Computed values

| Crystal | Space group | System | Theory | Result |
|---|---|---|---|---|
| triclinic Y<sub>6</sub>HfTcSi<sub>8</sub>O<sub>28</sub> | P1 | - | r²SCAN | G-modulus 58 GPa; elastic modulus (E) 149 GPa |
| rhombohedral Ni<sub>2</sub>IrPt<sub>2</sub> | R-3m | - | r²SCAN | calculated density 17.16 g/cm^3; decomposition energy ΔE<sub>d</sub> (compound minus competing phases) 50 meV/atom; cohesive energy 5.61 eV/atom; D(E<sub>F</sub>) 0.66 per eV per atom |
| monoclinic Ba<sub>2</sub>Cu<sub>5</sub>Si<sub>2</sub> | C2/m | (001) facet | r²SCAN | vacuum work function 1.86 eV |
| triclinic Zr<sub>7</sub>SnO<sub>16</sub> | P1 | - | HSE06 | calculated E<sub>g</sub> 5.01 eV |
| ZnAl3SnN5 | I-4 | - | r²SCAN | total magnetic moment per atom 0.00 Bohr magnetons per atom |
| monoclinic Co<sub>2</sub>GeAs<sub>3</sub> | Pm | (110) facet, slab: large | RPBE | H adsorption energy (RPBE) -0.09 eV; S adsorption energy (RPBE) -0.42 eV; RPBE adsorption energy of H relative to that of S 0.34 eV |
| RbNaDy2O4 | P63/mmc | - | r²SCAN | effective static dielectric constant seen by a point charge 13.7 |
| Hf3Hg2N2 | R-3m | (0001) surface | r²SCAN | γ<sub>surf</sub> 0.85 J/m^2 |
| rhombohedral TlTaF<sub>6</sub> | R-3 | - | r2SCANh | calculated direct band gap 6.33 eV; calculated density 6.36 g/cm^3; decomposition energy ΔE<sub>d</sub> (compound minus competing phases) -50 meV/atom |
| CsPa3O2N4 | P4/mmm | - | r2SCAN+rVV10 | V/N 19.1 A^3/atom |
| TaNiB2 | I41/amd | (116) surface | r²SCAN | vacuum work function 4.77 eV |
| Al2Si34C35O | Amm2 | - | HSEsol | calculated density 3.26 g/cm^3; decomposition energy ΔE<sub>d</sub> (compound minus competing phases) 29 meV/atom |